## vacant O site in amorphous In–Ga oxide (In:Ga = 2:1), averaged over sites, Fermi level at EC, chemical potential from ½O2
HISS results
remark: a learned potential made the glass; not checked against measurements; some of its traps are shallow in r2SCAN, and may ionise in a larger cell
E^f (q = 0): 3.98 eV

## wurtzite AlN with Dy on 33.3% of the cation sites, stress-free, one quasi-random Al32Dy16N48 cell, single domain
DFT-PBEsol results
remark: not checked against measurements
piezoelectric constant e33: 2.07 C/m²
piezoelectric constant e31: -0.77 C/m²
piezoelectric constant e15: -0.40 C/m²
piezoelectric modulus e31,f of a laterally clamped film: -1.93 C/m²

## pair of neutral Be and Ga atoms in vacuum, lowest state identified, atoms colliding head-on, vs. initial relative kinetic energy
scalar-relativistic r2SCAN results
remark: not checked against measurements
minimum internuclear distance at a collision energy of 1000 eV: 0.3023 Å
minimum internuclear distance at a collision energy of 3000 eV: 0.1835 Å

## bare GaAs(110) surface, C atom (bonded to 2 O and C) of intact adsorbed acetic acid, areal coverage of 0.74 per square nanometer
r2SCAN ΔSCF on r2SCAN+rVV10 geometries results
remark: its lab check passed, but had no case like this; less sure, as electrons probably drifted into a level that the hole pulls down
binding energy Eb of the carbon 1s level with respect to the vacuum level of the surface without adsorbates (calibrated to one measured line): 293.64 eV

## sandwich of non-crystalline HfO2 between TiN(001) slabs (oxygen content raised by 5.2 atoms per nm²), Hf atom (bonded to 6 O at 1.96 to 2.45 Å; 5.5 Å into the amorphous HfO2 from the electrode's outer plane) in a stack
r2SCAN ΔSCF results
remark: atoms' shifts narrowly missed their lab check; one small model of the interface; the stack has a lower, rebuilt form; the shift's zero is unsure by a few tenths of an eV; the frozen core made Hf's shifts 21% too large in test molecules
Hf 4f core-level shift with respect to the mean binding energy in a-HfO2 3–5.5 Å from the metal: -0.08 eV

## dissociative electron attachment to gas-phase GeH3(SH) producing GeH3⁻ and SH
CCSD(T)//ωB97X-D3(BJ) results
remark: not checked against measurements
thermochemical reaction threshold ΔE(0 K): 1.68 eV

## OH-terminated amorphous SiO2 (4.1 OH/nm²), reaction O-H* + O-SiH3* → (O)2SiH2* + H2 (later ligand exchange; following O-H* + SiH3(NiPr2) → O-SiH3* + HNiPr2; the grafted Si is bonded to one O of the surface), 1.45 nm² surface cell
HSE06-D3(BJ)//r2SCAN+rVV10 results
remark: r2SCAN+rVV10 missed its lab check on barriers; one patch of a glass that a learned potential made
forward activation energy: 1.29 eV
reverse reaction barrier relative to the adsorbed product state: 1.94 eV

## gas-phase ion-pair formation e⁻ + SnCl2(OEt) → SnCl(OEt)⁺ + Cl⁻ + e⁻
B2GP-PLYP-D3(BJ)//ωB97X-D3(BJ) results
remark: not checked against measurements
thermochemical reaction threshold ΔE(0 K): 7.49 eV

## cubic Ta (space group Im-3m), free-standing (110) nanofilm (thickness 1.17 nm), 5 atomic layers thick, [1-1-1] transport direction, T = 300 K
RPBE on rescaled r2SCAN geometries results
remark: not checked against measurements
G_ball/W (ΔEF = -0.2 eV): 22.5 G₀/nm
G_ball/W (ΔEF = -0.1 eV): 20.3 G₀/nm
G_ball/W (ΔEF = +0.1 eV): 18.9 G₀/nm
G_ball/W (ΔEF = +0.2 eV): 19.2 G₀/nm

## 2-atom Rh cluster on clean beta-phase Si3N4(0001), lowest-energy isomer identified, without surface reaction
DFT-PBEsol results
remark: the same calculation in r2SCAN+rVV10 missed its lab check; the surface is metastable, as it has a lower form
island binding energy per atom with respect to well-separated adatoms (> 0 if bound): 0.13 eV
E_detach (one atom to an isolated adatom): 0.25 eV
energy per atom above the bulk-metal reference: 0.67 eV
E_bind per atom, free-atom reference (positive = stable): 6.01 eV

## AlN (wurtzite), Mg content 4.17% and Ge content 4.17% of cation sites, fully relaxed Al44Mg2Ge2N48 supercell, one special quasi-random structure
DFT-HSE06 results
remark: this method missed its lab check
calculated band gap (counting any defect levels): 5.1 eV

## InGaZnO4 in a low-density amorphous state at 5.53 g/cm³, O atom (bonded to 1 In, 2 Ga and 1 Zn at 1.90 to 2.36 Å), defect-free quenched configuration #8
LAK on r2SCAN geometries results
remark: such values missed their lab check; a learned potential made the glass
¹⁷O C_Q: -2.27 MHz